Simulation summary

r2SCAN+rVV10 predicts that polar orthorhombic (Pca21) HfO₂ with Ce on 6.25% of the cation sites (Hf₃₀Ce₂O₆₄ SQS (one configuration), (001) film, in-plane strain -1% biaxial, single domain, long axis labelled 1, polarization axis labelled 3 with its sense taken from the fluorite parent) (remark: not checked against measurements) has a stiffness tensor element c44 of 98 GPa, a stiffness tensor element c55 of 99 GPa and a stiffness tensor element c66 of 143 GPa.
rev-vdW-DF2 predicts that HCN adsorbed on the Si-terminated Mo₅Si₃(110) surface (remark: this method missed its lab check) has an energy of adsorption (negative = exothermic) of -1.65 eV and a reaction energy to form it from the gases CH₄, NH₃ and H₂ of 1.56 eV.
r²SCAN gives oxygen interstitial (O_i) in low-density amorphous InGaZnO₄, density 5.24 g/cc (q = -1, bond distances in Å: O-Zn 1.97, O-Zn 2.01, O-In 2.22) (remark: a learned potential made the glass) a Bader charge q_Bader of that O of -0.92 e.
ωB97M-V/SMD//B3LYP-D4 gives the aqueous cleavage of the Si-N bond of Si(OH)3-NHCH3 (a cluster model of SiCN) by F⁻ (3 further explicit waters, etchant at 1 mol/L, an alternative to the lowest path found, associative path) (remark: this method missed its lab check; ωB97M-V's Si-N barriers are far below those from measured etch rates) a ΔG‡ at 25 °C (maximum rise in G from the reactants or any prior minimum) of 52.3 kJ/mol.
rev-vdW-DF2//r2SCAN+rVV10 gives the reaction [O]* + Mo(CO)6 → [O]Mo(CO)5* + CO at a full inhibitor layer of pivalic acid (bound by tBuCOOH → C5H9O* + O* + ½ H2; 2.6 per nm²) on clean Mo(110) (lateral cell area: 1.54 nm²) (remark: not checked against measurements) a final-state energy with products adsorbed, relative to reactants at infinite separation of 1.03 eV and an overall energy change of reaction from isolated reactants to isolated products of 2.34 eV.
rev-vdW-DF2 predicts that the band of the antisymmetric Si-O stretch of O bonded to two Si (one mode per cell) at the reacting site after the step O-H* + Si(nPr)Cl3 → O-Si(nPr)Cl2* + HCl on amorphous SiO2 with 4.1 OH per nm² (1.5 nm² cell) (remark: such values missed their lab check in r2SCAN+rVV10; one small patch, and a learned potential made the glass; the product may have lower forms) has a harm. freq. of 1107 cm-1.
HSE gives a regular C-C bond near the interface of SiO2 on the polar faces of 4H-SiC (model 4) (1.1 Å into the 4H-SiC from interface 1, the Si face, (0001), of 4H-SiC against SiO2, total charge 0, reaction: C-C + H2O → C-OH + H-C) (remark: one path at one site in one model; not checked against measurements) a ΔEIS vs. neutral site + H₂O(g) of 0.29 eV, a saddle-point energy relative to the neutral site and H₂O at infinite separation of 3.79 eV and a final-state energy relative to the isolated neutral site and gas-phase H₂O of 1.86 eV.
r2SCAN with half a core hole gives an O atom (neighbours Ga at 1.88 Å (which has 5 O), Zn at 1.99 Å (4 O), In at 2.09 Å (5 O)) in amorphous 2:1:2 indium-gallium-zinc oxide (non-defective cell, melt-quench realization 1, spectrum broadened by 1 eV, photon energies calibrated using the experimental ZnO peak) (remark: such values missed their lab check; a learned potential made the glass) a rising-edge energy at 0.25 Mb in the O K-edge absorption spectrum of 531.41 eV, a center of gravity of the O K-edge absorption from 528 to 548 eV of 538.64 eV, an O K-edge XAS peak position (1st of 2 peaks) of 535.4 eV and an energy position of oxygen K-edge XANES peak 2 of 2 of 542.5 eV.
RPBE-D3//r2SCAN+rVV10 gives PhSH adsorbed on diamond(100)-(2×1), with one H on each dimer atom (molecular adsorption, coverage 0.99 nm⁻²) (remark: not checked against measurements) an adsorption energy, defined as E(adsorbate/surface) − E(surface) − E(free adsorbate) of -0.48 eV.
PW6B95-D3(BJ)//ωB97X-D3(BJ) predicts that the vapor-phase conversion of RuCl₂(CO)₂ into Ru(SiH₃)₂Cl₂(CO)₂ via Si₂H₆ oxidative addition (remark: the same calculation in ωB97M-V missed its lab check on activation energies) has an enthalpy of activation at 298 K (triplet pathway, from separated reactants) of 53.7 kJ/mol.
r2SCAN with a full core hole gives an O atom (neighbours Zn at 2.04 Å (which has 4 O), Zn at 2.04 Å (5 O), In at 2.11 Å (6 O), In at 2.21 Å (6 O)) in amorphous ternary oxide containing indium and zinc in a mole ratio of 1 to 3 (non-defective cell, melt-quench realization 2, spectrum broadened by 1 eV, photon energies calibrated using the experimental ZnO peak) (remark: such values missed their lab check; a learned potential made the glass) a rising-edge energy at 0.25 Mb in the O K-edge absorption spectrum of 531.77 eV, a center of gravity of the O K-edge absorption from 528 to 548 eV of 538.18 eV, an O K-edge XAS peak position (1st of 2 peaks) of 533.9 eV and an energy position of oxygen K-edge XANES peak 2 of 2 of 538.5 eV.
r²SCAN gives a Ga atom (neighbours O at 1.82, 1.82 and 1.84 Å; H at 1.61 Å; nearest metal Ga at 2.85 Å; 1.61 Å from the defect) at an O vacancy holding one H (charge +1; as H on metal; the missing O was bonded to 1 In and 2 Ga; nearest metals Ga at 1.8 Å, Ga at 2.2 Å, In at 2.3 Å, In at 3.2 Å and Ga at 3.2 Å) in amorphous In-Ga oxide (In:Ga = 3:1) (remark: such values missed their lab check; a learned potential made the glass) a NQCC C_Q for Ga-71 of 12.0 MHz and an electric-field-gradient (EFG) asymmetry η of 0.49.
ωB97X-D3(BJ) predicts that gaseous AlH3(NEtMe2) (name: (ethyldimethylamine)trihydridoaluminium (DMEAA)) has a zero-point vibrational energy (ZPVE) of 4.735 eV.
rev-vdW-DF2 gives a single chlorine solute atom on a substitutional site 4.2 Å below the (0001) surface of ruthenium a Cl height above the topmost atoms of the clean surface of -4.70 Å, an off-site relaxation distance of chlorine of 0.51 Å, a Cl–Ru NN distance of 2.34 Å, a Bader charge on Cl of -0.44 e and a maximum relaxation distance of any host atom of 0.08 Å.
r2SCAN+rVV10 gives the reaction MoO2Cl2 → MoOCl2* + O* at a full inhibitor layer of butanal (bound by butanal → C4H7O* + ½ H2; 4.0 per nm²) on clean W(110) (lateral cell area: 1.48 nm²) (remark: the inhibitors move aside, over an unknown barrier) a length of the reacting Mo–O bond in the transition-state structure of 2.57 Å, a length of the reacting Mo–W bond in the transition-state structure of 3.05 Å and a length of the reacting O–W bond in the transition-state structure of 3.43 Å.
r²SCAN predicts that Fe_Ga at the Ga core of the 30° Shockley partial dislocation in cubic GaAs [F-43m] (Burgers vector 1/6⟨112⟩, line along ⟨110⟩, glide plane (111), core structure: glide set, with its core atoms paired along the line, one defect per 16.0 Å of line) (remark: this method missed its lab check in Si; includes the potential of a charged line, which depends on the cell) has a segregation energy from the bulk (charge state -1) to the dislocation core (charge state +1), Fermi level at mid-gap, sign chosen so that positive means attraction of 0.09 eV and an Eb to the dislocation (q = -1, Eb > 0 attractive) of 0.13 eV.